Computed values

## an O vacancy near the interface of Al2O3 on As-terminated GaAs(001), 4.7 Å into the amorphous Al2O3 from interface 1, the upper As-terminated (001) face of GaAs against Al2O3, at a site bonded to 2 Al
TASK results
remark: one site in one model; shallow levels aren't counted
stable charge across the gap of GaAs: 0.00 e

## O monovacancy near the interface of HfO2-capped, Ga-terminated GaAs(001), 5.7 Å into the amorphous HfO2 from interface 2, the lower cation-terminated (001) face of GaAs against HfO2, at a site bonded to 3 Hf
HISS results
remark: one site in one model; shallow levels aren't counted
stable charge across the gap of GaAs: 1 e